Simulation summary

When the reaction O-[C4H12NSi]* + HfCl4 → O-HfCl3* + [C4H12NSi]Cl at a full inhibitor layer of bis(dimethylamino)dimethylsilane (bound by SiMe2(NMe2)2 + H* → SiC4H12N* + C2H7N; 1.7 per nm²) on amorphous HfO2 with 6.7×10¹⁴ OH/cm² (1.19 nm² surface unit cell, gas-phase pressure of 10 Pa) is calculated with transition-state theory on r2SCAN+rVV10 (remark: not checked against measurements; an unconfirmed saddle; one patch of a glass that a learned potential made; with estimated vibrations), the log10 of the net rate per site in s⁻¹ at 150 °C, ignoring competing reactions is -24.5, the log10 of the net rate per site in s⁻¹ at 250 °C, ignoring competing reactions is -17.4 and the log10 of the net rate per site in s⁻¹ at 350 °C, ignoring competing reactions is -12.5. We ran transition-state theory on r2SCAN+rVV10 on the reaction [C5H7O2]* + Mo(PhEt)2 → [C5H7O2]Mo(PhEt)* + PhEt (Mo(PhEt)2 = bis(ethylbenzene)molybdenum) at a full inhibitor layer of acetylacetone (enol) (bound by Hacac + OH* → C5H7O2* + H2O; 3.6 per nm²), less one molecule per cell, on amorphous Al2O3 with 7.2×10¹⁴ OH/cm² (1.11 nm² surface unit cell, gas-phase pressure of 10 Pa) (remark: not checked against measurements; a lower path may exist; crowded by its periodic images; from a constrained structure, not a true saddle; one patch of a glass that a learned potential made; the slab has a lower form; with estimated vibrations) and found that its log10 of the net rate per site in s⁻¹ at 150 °C, ignoring competing reactions is -29.5, its log10 of the net rate per site in s⁻¹ at 250 °C, ignoring competing reactions is -24.3 and its log10 of the net rate per site in s⁻¹ at 350 °C, ignoring competing reactions is -20.8. When the reaction Ru(C6H6)(chd) → C12H13Ru* + H* (by C-H scission; Ru(C6H6)(chd) = (benzene)(1,3-cyclohexadiene)ruthenium) at a full inhibitor layer of (dimethylamino)trimethylsilane (bound by SiMe3(NMe2) → SiC5H14N* + ½ H2; 1.9 per nm²) on clean ruthenium (0001) surface (1.57 nm² surface unit cell, gas-phase pressure of 10 Pa) is calculated with transition-state theory on r2SCAN+rVV10 (remark: not checked against measurements; assumes that the H is carried off; the inhibitors move aside, over an unknown barrier; with estimated vibrations), the log10 of the net rate per site in s⁻¹ at 150 °C, ignoring competing reactions is 4.2, the log10 of the net rate per site in s⁻¹ at 250 °C, ignoring competing reactions is 4.1 and the log10 of the net rate per site in s⁻¹ at 350 °C, ignoring competing reactions is 3.8. When the reaction EtSH → SEt* + H* (by S-H scission, opening one of the surface's Si-O bonds; EtSH = ethanethiol) on amorphous SiO2 with 4.1 OH per nm² (1.45 nm² cell, gas at 10 Pa) is calculated with transition-state theory on r2SCAN+rVV10 (remark: this method missed its lab check on sticking probabilities; a lower path may exist; one patch of a glass that a learned potential made; the product can fall back, so it assumes a further step that takes 1 s; the slab has a lower form; with estimated vibrations), the log10 of the net rate per site in s⁻¹ at 150 °C, ignoring competing reactions is -14.4, the log10 of the net rate per site in s⁻¹ at 250 °C, ignoring competing reactions is -14.3, the log10 of the net rate per site in s⁻¹ at 350 °C, ignoring competing reactions is -14.2 and the log10 of the net rate per site in s⁻¹ at 450 °C, ignoring competing reactions is -14.1. We ran transition-state theory on rev-vdW-DF2//r2SCAN+rVV10 on the reaction [C5H9O2]* + Ru(tmm)(CO)3 → [C5H9O2]Ru(tmm)(CO)2* + CO (Ru(tmm)(CO)3 = tricarbonyl(trimethylenemethane)ruthenium) at a full inhibitor layer of pivalic acid (bound by tBuCOOH → C5H9O2* + ½ H2; 3.9 per nm²), less one molecule per cell, on clean (100)-oriented TiN surface (1.78 nm² surface unit cell, gas-phase pressure of 10 Pa) (remark: not checked against measurements; from a constrained structure, not a true saddle; the final products' energy is unknown; with estimated vibrations) and found that its log10 of the net rate per site in s⁻¹ at 150 °C, ignoring competing reactions is -69.0, its log10 of the net rate per site in s⁻¹ at 250 °C, ignoring competing reactions is -56.3 and its log10 of the net rate per site in s⁻¹ at 350 °C, ignoring competing reactions is -47.6. We ran transition-state theory on r2SCAN+rVV10 on the reaction O-H* + HfCl4 → O-HfCl3* + HCl at a full inhibitor layer of acetylacetone (enol) (bound by Hacac + OH* → C5H7O2* + H2O; 2.0 per nm²), less one molecule per cell, on amorphous TiO2 with 4.1×10¹⁴ OH/cm² (1.46 nm² surface unit cell, gas-phase pressure of 10 Pa) (remark: not checked against measurements; one patch of a glass that a learned potential made; with estimated vibrations) and found that its log10 of the net rate per site in s⁻¹ at 150 °C, ignoring competing reactions is 3.8, its log10 of the net rate per site in s⁻¹ at 250 °C, ignoring competing reactions is 4.1 and its log10 of the net rate per site in s⁻¹ at 350 °C, ignoring competing reactions is 4.1. When the reaction HfCp2Me2 → Hf(C5H5)2Me* + Me* (HfCp2Me2 = bis(cyclopentadienyl)dimethylhafnium) at a full inhibitor layer of butanal (bound by butanal → C4H7O* + ½ H2; 4.0 per nm²) on clean tungsten (110) surface (1.48 nm² surface unit cell, gas-phase pressure of 10 Pa) is calculated with transition-state theory on optB88-vdW//r2SCAN+rVV10 (remark: not checked against measurements; a product has no bond to the surface, and might desorb; from a constrained structure, not a true saddle; other bonds change too; the inhibitors move aside, over an unknown barrier; the top may be a constrained point on the way into the layer; with estimated vibrations), the log10 of the net rate per site in s⁻¹ at 150 °C, ignoring competing reactions is 0.9, the log10 of the net rate per site in s⁻¹ at 250 °C, ignoring competing reactions is 0.3 and the log10 of the net rate per site in s⁻¹ at 350 °C, ignoring competing reactions is -1.5. We ran transition-state theory on optB88-vdW//r2SCAN+rVV10 on the reaction MoO2Cl2 → MoOCl2* + O* at a full inhibitor layer of pivalic acid (bound by tBuCOOH → C5H9O* + O* + ½ H2; 2.6 per nm²) on clean molybdenum (110) surface (1.54 nm² surface unit cell, gas-phase pressure of 10 Pa) (remark: not checked against measurements; from a constrained structure, not a true saddle; the inhibitors move aside, over an unknown barrier; the rate leaves out the wait in a deeper state, so may be far too fast; the top may be a constrained point on the way into the layer; with estimated vibrations) and found that its log10 of the net rate per site in s⁻¹ at 250 °C, ignoring competing reactions is -0.6, its log10 of the net rate per site in s⁻¹ at 400 °C, ignoring competing reactions is -0.6 and its log10 of the net rate per site in s⁻¹ at 550 °C, ignoring competing reactions is -1.6.